According to r2SCAN meta-GGA, Ni3Co3Sn2 [Pmm2, no. 25] has a magnetization M of 0.6 μB/atom.

At the DFT (PBE) level, ScNi5 [P6/mmm, no. 191] (-2.4% [0001] uniaxial strain) shows a magnetization M of 0.3 μB/atom.

According to r2SCAN meta-GGA, CuGaSe2 [I41/amd] has a DOS near EF (about ±0.2 eV) of 0.359 states/eV per atom.

At the r2SCAN+D3(BJ) level, Sb2STe2 [Cm, no. 8] (under 6 GPa pressure) shows a maximum distance from Sb to its first-shell neighbors of 3.081 angstrom and a volume change of -15.10 %.